Simulation summary

| Crystal | Space group | Functional | Result |
|---|---|---|---|
| Ba6Ca2RuIr3O18 | Cm | r2SCAN | largest spin moment within a sphere 1.36 μB |
| PdPt₁₄Sb | Cmmm | r2SCAN | volume 15.8 Å³ per atom |